Task: estimate the vdW-DF result for tin on the indium site (site 2 of 5) in GaIn5As2Sb4 in #8 (1/15 substitution).
Answer: computed energy gap between occupied and unoccupied states 0.000 eV

Q: What does LDA give for a 2D sheet of PtSnTiSe6 in #149 (1 layer thick)?
A: The IP is 5.83 eV.

Task: estimate the HSE06 result for Zn7Pt4Ba3 in #2.
Answer: electronic density of states near the Fermi level (within about 0.4 eV) 0.355 states/eV per atom

Q: What does PBEsol give for AgCaSr in #12?
A: The incompressibility is 24 GPa.

Q: What does PBEsol give for Al2Co4NbTi in #123?
A: The D_calc is 7.221 g/cm^3, the nearest-neighbor distance averaged over all atoms is 2.520 Å, the average distance between Ti and its 8 nearest neighbours is 2.516 Å and the average distance between Nb and its 8 nearest neighbours is 2.532 Å.

Task: estimate the vdW-DF2 result for tin on the aluminum site (next to 2 Co and 6 Fe) in Al2CoFe in #51 (1/16 substitution) (remark: doubtful: it includes the strain energy of another functional's geometry).
Answer: ΔE_sub 1.97 eV

Task: estimate the PBEsol result for manganese on the nickel site (site 2 of 2) in Al4CuNi2Pt in #47 (1/8 substitution).
Answer: electronic density of states near the Fermi level (within about 0.4 eV) 0.358 states/eV per atom

Q: What does HISS give for the (110) surface of CaInClBr2 in Cmcm (12.2 Å film)?
A: The computed energy band gap is 3.98 eV.

Task: estimate the PBEsol result for RuLaSi2(0 1 0) in #11 (4.1-Å-thick slab) (remark: doubtful).
Answer: electronic density of states near the Fermi level (within about 0.2 eV) 0.613 states/eV per atom

Q: What does LDA give for Al3PtRu2(1 0 0) in #65 (8.4-Å-thick slab)?
A: The electronic density of states near the Fermi level (within about 0.2 eV) is 0.615 states/eV per atom.

Q: What does HSE06 give for Al3PdTa2 in #194 (remark: doubtful: it includes the strain energy of another functional's geometry)?
A: The ΔEf is -0.63 eV atom⁻¹.

Q: What does r²SCAN give for BiCuSrSe3(0 1 0) in #11 (6.1-Å-thick slab)?
A: The IP is 4.52 eV.

Q: What does r²SCAN give for a neutral palladium antisite on the copper site in AlCuPdRh in #216 (supercell of 32 atoms)?
A: The average outward breathing displacement of the defect's nearest neighbours is 0.060 Å and the largest host-atom relaxation distance is 0.069 Å.

Task: estimate the r²SCAN result for MoP2(1 0 0) in #36 (7.8-Å-thick slab).
Answer: electronic density of states near the Fermi level (within about 0.2 eV) 0.718 states/eV per atom

Q: What does r²SCAN give for Sn4Cu2Ni in #166?
A: The computed energy band gap is 0.00 eV.

Q: What does r2SCAN+SOC give for Pt4Mo(1 0 0) in #87 (15.5-Å-thick slab) (remark: doubtful: it includes the strain energy of another functional's geometry)?
A: The surface formation energy is 2.65 J m⁻².